TlBr [I41md, no. 109]; rev-vdW-DF2; net magnetization 0.0 μB/atom
Sr2MgGe2O7 melilite; DFT-r2SCAN; net magnetization 0.0 μB/atom
PbSe [C2/m, no. 12]; DFT-PBE; net magnetization 0.0 μB/atom
Sr3Ni2O5F2 [I4/mmm]; DFT-r2SCAN; net magnetization 0.0 μB/atom
EuMgTcH6 [F-43m]; DFT-r2SCAN; net magnetization 0.7 μB/atom
MnFeO3 [C2/m, no. 12]; DFT-r2SCAN; net magnetization 0.0 μB/atom
Li3PO4 [I-42m, no. 121]; r²SCAN0; net magnetization 0.0 μB/atom
LaAcAg2As4 [Cm, no. 8]; r²SCAN+rVV10; net magnetization 0.0 μB/atom
NaRh2GeAs [Pnma]; DFT-PBEsol; net magnetization 0.0 μB/atom
Os2HfGe [Fm-3m, no. 225]; DFT-r2SCAN; net magnetization 0.0 μB/atom
Cs3Rb3Sc2Cl12 [Ia-3d, no. 230]; r²SCAN+rVV10; net magnetization 0.0 μB/atom
K2FeSiO4 [I-4]; r²SCAN+rVV10 (remark: the magnetic order is undecided); net magnetization 0.5 μB/atom
P2O3 [I213]; DFT-PBE; net magnetization 0.0 μB/atom
NiS [Fm-3m, no. 225]; r²SCAN+rVV10; net magnetization 0.0 μB/atom
Zr4Os3Cl2 [P-4m2, no. 115]; DFT-PBE; net magnetization 0.0 μB/atom
MnNiAs [P-62m]; r²SCAN+rVV10; net magnetization 0.0 μB/atom
Ac2SnI2 [R-3m, no. 166]; rev-vdW-DF2; net magnetization 0.0 μB/atom
RhSbTe3 [Pnma, no. 62]; DFT-PBE; net magnetization 0.0 μB/atom
Gd2LuFeO6 [P21/c, no. 14]; DFT-r2SCAN; net magnetization 0.0 μB/atom
NaBa2Fe3O9 [P63/mmc, no. 194]; r²SCAN+U; net magnetization 0.0 μB/atom
Mn2ZnAl2P4 [P3m1, no. 156]; r²SCAN+rVV10; net magnetization 0.0 μB/atom
stannite Cu2HgSnSe4 [I-42m]; r²SCAN+rVV10; net magnetization 0.0 μB/atom
K3Ac2Ta3O12 [R3, no. 146]; DFT-HSE06; net magnetization 0.0 μB/atom
MnAs2O4 [P42/mbc, no. 135]; r²SCAN+U; net magnetization 0.0 μB/atom
BaAl2Ge2 [P-3m1, no. 164]; DFT-r2SCAN; net magnetization 0.0 μB/atom
BeReN2 [P63mc]; DFT-r2SCAN; net magnetization 0.0 μB/atom
CaMn2Al2 [Immm, no. 71]; DFT-r2SCAN; net magnetization 0.0 μB/atom
MnMoO4 [F-43m, no. 216]; DFT-PBE; net magnetization 0.0 μB/atom
Pb2TiTcO6 [Imma, no. 74]; DFT-r2SCAN; net magnetization 0.2 μB/atom
Ne2LuInF6 [Fm-3m, no. 225]; DFT-r2SCAN; net magnetization 0.0 μB/atom
TiMnRu4Sb2 [P4/mmm, no. 123]; r²SCAN+rVV10; net magnetization 0.6 μB/atom
Zr3Os3AlSi2 [P-62m, no. 189]; DFT-r2SCAN; net magnetization 0.0 μB/atom